Simulation summary

Crystal	Case	Theory	Remark	Desorption energy of the etching product [eV]
chlorinated m-HfO2(-111) with 9.2 Cl/nm²	reaction Hf(NH3)2* + 4 Cl* → Hf vacancy + HfCl4(NH3)2(g) at a top Hf atom (originally bonded to 4 O and 3 Cl), 1.31 nm² cell	r²SCAN+rVV10	not checked against measurements; includes the strain of a crowded layer; may include a rearrangement of the surface	1.90
a-Al2O3 surface, F surface density 7.2 nm⁻²	reaction Al(acac)2* + F* → Al vacancy + AlF(acac)2(g) at a top Al atom (originally bonded to 2 O and 2 F), 1.11 nm² cell	RPBE//r²SCAN+rVV10	not checked against measurements; crowded by its periodic images; one patch of a glass that a learned potential made; the surface is metastable, as it has a lower form	-0.29
β-ZrF4(100) surface	reaction Zr(OCH3)4* → Zr vacancy + Zr(OCH3)4(g) at a top Zr atom (originally bonded to 6 F), 1.54 nm² cell	HSE06-D3(BJ)//r²SCAN+rVV10	not checked against measurements; a state may be metastable	3.72
F-terminated wurtzite ZnO(10-10) with 11.9 F/nm²	reaction Zn(py)2* + 2 F* → Zn vacancy + ZnF2(py)2(g) (py = pyridine) at a top Zn atom (originally bonded to 4 F and 1 O), 1.34 nm² cell	HSE06-D3(BJ)//r²SCAN+rVV10	not checked against measurements; the surface is metastable, as it has a lower form	3.22
amorphous-state AlF3	reaction AlH3* → Al vacancy + AlH3(g) at a top Al atom (originally bonded to 5 F), 1.39 nm² cell	RPBE//r²SCAN+rVV10	not checked against measurements; a state may be metastable; one site of one small amorphous model	2.02
fluorinated β-Ga2O3(010) with 11.6×10¹⁴ F/cm²	reaction Ga(N2H4)* + 3 F* → Ga vacancy + GaF3(N2H4)(g) at a top Ga atom (originally bonded to 3 F and 2 O), 1.37 nm² cell	HSE06-D3(BJ)//r²SCAN+rVV10	not checked against measurements; the surface is metastable, as it has a lower form	4.85
amorphous-state HfF4	reaction Hf(acac)* + 3 F* → Hf vacancy + HfF3(acac)(g) at a top Hf atom (originally bonded to 6 F), 1.39 nm² cell	ωB97M-V//r²SCAN+rVV10	not checked against measurements; one site of one small amorphous model	3.68